* bare In0.5Ga0.5As(110), Xe atom (no bond to the surface) of reacted XeF2 (split into Xe (with no bond to the surface), F (on Ga) and F (on As)), coverage 0.69 per nm²: r²SCAN on r²SCAN+rVV10 geometries (remark: the alloy is an ordered stand-in; other products may be lower) Bader charge of Xe (ground state) 0.03 e, Bader charge of Xe (with the core hole, counting its charge) 0.92 e, adsorbate's gain of Bader electrons with the core hole (which overstates the charge transfer) 0.14